r2SCAN+rVV10 run on NaY₂AgSe₄ (P2/m, monoclinic) finished: magnetic moment = 0.0 μB/atom
r2SCAN meta-GGA run on CaPd₃B (Pm-3m, cubic) finished: magnetic moment = 0.0 μB/atom
r2SCAN meta-GGA run on Hg₂MoTe₂O₈ (P-1, triclinic) finished: magnetic moment = 0.0 μB/atom
r2SCAN meta-GGA run on CaNiAsH₂ (P-6m2, hexagonal) finished: magnetic moment = 0.0 μB/atom
r2SCAN meta-GGA run on DyS (Fm-3m, cubic) (remark: 4f moments left out) finished: magnetic moment = 0.0 μB/atom
r2SCAN meta-GGA run on defect stannite ZnGa₂S₄ finished: magnetic moment = 0.0 μB/atom
r2SCAN meta-GGA run on BiTaO₂F₄ (Pnma, orthorhombic) finished: magnetic moment = 0.0 μB/atom
r2SCAN+rVV10 run on NaW3Se9 (P1) finished: magnetic moment = 0.0 μB/atom
HSE06+D3 run on K₂O (Pnma, orthorhombic) finished: magnetic moment = 0.0 μB/atom
r2SCAN+rVV10 run on Na2SnSeCl2 (P4/nmm) finished: magnetic moment = 0.0 μB/atom
optB86b-vdW run on CaBiI (P4/nmm, tetragonal) finished: magnetic moment = 0.0 μB/atom
r2SCAN+rVV10 run on BaAg₂Se₂ (Pnma, orthorhombic) finished: magnetic moment = 0.0 μB/atom
r2SCAN meta-GGA run on Na2Mg3Cl8 (R-3m) finished: magnetic moment = 0.0 μB/atom
r2SCAN meta-GGA run on Fe₃AlC (R-3m, rhombohedral) finished: magnetic moment = 0.0 μB/atom
HSE06 hybrid DFT run on ordered Mg₀.₅Zn₀.₅O (P-6m2, hexagonal) finished: magnetic moment = 0.0 μB/atom
r2SCAN meta-GGA run on BaPbTi2O6 (Pmm2) finished: magnetic moment = 0.0 μB/atom